We ran r²SCAN+D4 on the neutral V(Zn) defect (8-fold site) in Zn6Au3La2 (space group P31m) (33-atom cell) and found that its density of states within about 0.4 eV of the Fermi level is 0.558 states/eV per atom.

We ran r²SCAN on RuCr3V4 (space group Pmmm) and found that its density of states within about 0.4 eV of the Fermi level is 0.659 states/eV per atom, its shear modulus (Hill average) is 97.97 GPa, its Young's modulus (Hill average) is 259.7 GPa, its Poisson's ratio (Hill average) is 0.325, its longitudinal speed of sound in a polycrystal is 7.019 km/s and its transverse speed of sound in a polycrystal is 3.571 km/s.

When TcRb2Cl2Br4(101) (space group I4/mmm) (17.5 Å film) is calculated with GGA-PBEsol, the surface energy is 0.08 J/m².

We ran GGA-PBEsol on Ni4Pd(110) (space group I4/m) (4.0 Å film) and found that its work function is 4.60 eV.

When VTiO4 (space group I4_1md) is calculated with GAM, the density of states within about 0.4 eV of the Fermi level is 0.312 states/eV per atom, the spin polarisation near the Fermi level is 98.99 % and the largest spin moment on one atom is 1.096 μB.

We ran HSE on AuPd2Ca3 (space group P4/mmm) (remark: doubtful: it includes the strain energy of another functional's geometry) and found that its formation energy is -0.74 eV per atom.

When the Au(Co) defect (site 2 of 3) in FeCo (space group P-3m1) (1 in 18) is calculated with r²SCAN+rVV10, the density of states within about 0.4 eV of the Fermi level is 0.451 states/eV per atom, the spin polarisation near the Fermi level is -47.00 %, the net spin moment of the cell is 83.36 μB and the largest spin moment on one atom is 3.064 μB.

We ran optB88-vdW on the Si(P) defect in monoclinic lithium barium orthophosphate (1 in 6) and found that its net spin moment of the cell is 1 μB and its largest spin moment on one atom is 0.464 μB.

We ran MVS on Zn2CdS2Se(11-20) (space group R3m) (9.8 Å film) and found that its electron affinity is 3.44 eV.

When ordered Hf0.5Zr0.5Sb0.5As0.5 (space group P-6m2) is calculated with r²SCAN, the lattice constant a is 3.921 Å, the lattice constant c is 13.24 Å, the density is 8.787 g/cm³, the mean distance to the nearest neighbour is 2.738 Å and the shortest distance between two atoms is 2.658 Å.

When Hg4Mg2S2TeSe3 (space group P1) is calculated with r²SCAN, the calculated band gap is 0.52 eV.

When a neutral S-on-Sn antisite in Sn3PtS7Te (space group R3m) (24-atom cell) is calculated with HSE, the calculated widest gap near the Fermi level is 1.152 eV and the calculated gap between filled and empty levels is 1.152 eV.

We ran r²SCAN on the (11-20) surface of HNiOCl (space group P63mc) (8.3 Å film) and found that its ionization potential is 6.73 eV.

When HgSnS2 (space group P-3m1) is calculated with HSE (remark: doubtful: it includes the strain energy of another functional's geometry), the formation energy is -0.30 eV per atom.

When the (100) surface of stannite CuZn2InS4 (space group I-42m) (13.6 Å film) is calculated with HLE16, the ionization potential is 6.42 eV.

When the Ga(C) defect (site 1 of 3) in Cu2C3S3 (space group P-1) (1 in 12) is calculated with HSE, the density of states within about 0.4 eV of the Fermi level is 0.172 states/eV per atom.

We ran LDA on the (100) surface of Ag2Al (space group C2/c) (14.2 Å film) (remark: doubtful: it includes the strain energy of another functional's geometry) and found that its surface energy is 1.33 J/m².

When a neutral In vacancy (next to 3 Ag, 6 In, 1 Ni and 1 Pd) in PdNi2Ag3In9 (space group P3m1) (45-atom cell) is calculated with r²SCAN, the mean outward shift of the defect site's first shell of neighbours is -0.242 Å and the largest shift of a host atom is 1.040 Å.

We ran GGA-PBEsol on RuZr6Se2 (space group P-62m) and found that its elastic constant C33 is 192.5 GPa, its elastic constant C44 is 73.55 GPa, its highest zone-centre vibration of the computed cell is 239.2 cm⁻¹, its Poisson's ratio (Hill average) is 0.302, its longitudinal speed of sound in a polycrystal is 5.259 km/s and its transverse speed of sound in a polycrystal is 2.802 km/s.

When Ga2LaSi2 (space group P-3m1) is calculated with PET-OMAD-S (machine-learned potential), the bulk modulus is 71 GPa.

We ran OFR2 on Al3Hf2Sc (space group Imma) and found that its density of states within about 0.4 eV of the Fermi level is 0.740 states/eV per atom.

We ran r²SCAN on Al4In8P6SbAs5 (space group Cm) and found that its density is 4.604 g/cm³, its mean distance to the nearest neighbour is 2.496 Å, its lattice constant a is 41.57 Å, its lattice constant b is 4.174 Å, its lattice constant c is 7.211 Å and its β of the conventional cell is 99.90 °.

When Pb substituting for La in MgLa2TiO6 (space group P21/c) (1 in 8) is calculated with r²SCAN, the calculated widest gap near the Fermi level is 2.526 eV and the calculated gap between filled and empty levels is 0.395 eV.

When the In(Bi) defect in Bi2Ca4Sb (space group I-42d) (1 in 8) is calculated with HSE, the density of states within about 0.4 eV of the Fermi level is 0.094 states/eV per atom.

When a (11-20) film of CuCoS2 (about 12 Å thick (on the ordered crystal's own axes), with Zn for the outermost Co) is calculated with HSEsol (remark: doubtful: this k-mesh is coarse for a metal), the work function is 5.89 eV.

We ran optPBE-vdW on V2Y2O7(110) (space group C2/m) (16.0 Å film) and found that its ionization potential is 3.38 eV.

When the Sn(Zr) defect in Zr3O (space group R-3c) (1 in 24) is calculated with GGA-PBEsol, the substitution energy is 0.46 eV.

We ran HSE on Fe2GeO5(001) (space group Cmcm) (9.4 Å film) and found that its net magnetic moment is 1.00 μB per atom.

We ran GAM on InCsBr3 (space group R-3) and found that its mean electron effective mass is 0.25 electron masses.

When NdPt5 (space group P6/mmm) is calculated with GGA-PBEsol (remark: doubtful), the density of states within about 0.4 eV of the Fermi level is 1.608 states/eV per atom.

We ran HSEsol on La5Ca(110) (space group P4/mmm) (5.1 Å film) and found that its density of states within about 0.2 eV of the Fermi level is 1.168 states/eV per atom.

We ran vdW-DF3-opt1 on the Te(Mg) defect in ilmenite-type magnesium metagermanate (space group R-3) (1 in 8) and found that its substitution energy is 8.78 eV.